the gas-phase reaction of copper N,N'-dimethylacetamidinate, Cu(Me-amd), with OH to form Cu(CH3NC(CH3)NCH2) and H2O (Me-amd: N,N'-dimethylacetamidinate) was studied in ωB97X-D3(BJ), where its Cu Hirshfeld charge (first product) equals 0.34 e, its r(O–H) for the bond formed in the second product equals 0.96 angstrom, its MBO(O–H) for the new bond in the second product equals 1.00 and its Hirshfeld (stockholder) charge on the second product's O atom equals -0.33 e.